Compound, Space group, System, Method, Remark, Result, experimental value
AgZn₂AlTe₄, "I4̄2m, no. 121", "Pt incorporated on the Ag sublattice, 1 of 4 replaced", SOGGA, -, calculated width of the largest electronic gap close to EF 0.637 eV; calculated ε(lowest unoccupied) − ε(highest occupied) 0.000 eV, -
chalcopyrite ZnSiAs2, I-42d, "Pt substituting for Zn, 1 in 10", DFT (r2SCAN), doubtful, calculated width of the largest electronic gap close to EF 0.558 eV, "undoped ZnSiAs2 (chalcopyrite, I-42d): band gap 1.7 eV (298 K)"
Na2CaP2O7, P-1, "Si substituting for P (site 2 of 2), 1 in 8", RS-DDH, -, calculated width of the largest electronic gap close to EF 4.613 eV; calculated ε(lowest unoccupied) − ε(highest occupied) 4.396 eV; total spin moment per cell 1 Bohr magnetons; maximum spin magnetic moment on a single atom 0.503 Bohr magnetons, -
Mg₃CrN₄, "Pmn2₁, no. 31", "C incorporated on the N sublattice (site 2 of 3), 1 of 16 replaced", hybrid DFT (HSE06), -, calculated width of the largest electronic gap close to EF 1.210 eV; calculated ε(lowest unoccupied) − ε(highest occupied) 1.210 eV; total spin moment per cell 1 Bohr magnetons; maximum spin magnetic moment on a single atom 0.387 Bohr magnetons, -
La2W2O9, P-1, "Rh substituting for W (6-fold site), 1 in 4", r²SCAN+rVV10, doubtful, calculated width of the largest electronic gap close to EF 1.266 eV, -
ε-MoO₃, -, "Zn incorporated on the Mo sublattice, doped with 25% zinc", hybrid DFT (HSE06), doubtful, calculated width of the largest electronic gap close to EF 1.460 eV, undoped MoO3 (Pnma): band gap 2.9 eV (direct)
Li₂SiTeO₆, "R3, no. 146", "vanadium incorporated on the Te sublattice, 1 of 7 replaced", DFT (r2SCAN), -, calculated width of the largest electronic gap close to EF 2.703 eV; calculated ε(lowest unoccupied) − ε(highest occupied) 0.132 eV, -
CaAl₂O₄, "P2₁/m, no. 11", -, evGW0@r²SCAN, -, calculated width of the largest electronic gap close to EF 7.851 eV; calculated ε(lowest unoccupied) − ε(highest occupied) 7.851 eV, -